Simulation summary

| Compound | Symmetry | Theory | Result |
|---|---|---|---|
| rhombohedral Sr$_2$Mg$_5$Zn$_{12}$ | R$\bar{3}$m, rhombohedral | r2SCAN meta-GGA | mean atomic volume 18.7 Å³ per atom |
| orthorhombic IrAuZn$_2$ | Cmmm, orthorhombic | r2SCAN meta-GGA | mean atomic volume 14.4 Å³ per atom |
| orthorhombic RhIn$_3$ | Cmcm, orthorhombic | r2SCAN meta-GGA | average atomic basin volume of rhodium from Bader analysis 20.6 Å^3; average atomic basin volume of indium from Bader analysis 20.7 Å^3 |
| tetragonal SrMg$_2$Ir$_4$Si$_4$ | I$\bar{4}$2m, tetragonal | r2SCAN meta-GGA | mean atomic volume 17.9 Å³ per atom |